AuInO2 (P3m1, #156) by LAK -> density of states within about 0.2 eV of the Fermi energy 0.372 states/eV per atom, average Fermi velocity 2.642 10⁵ m/s
PbMgSe2 (P-6m2, #187) by DFT-LDA (remark: doubtful) -> density of states within about 0.2 eV of the Fermi energy 0.315 states/eV per atom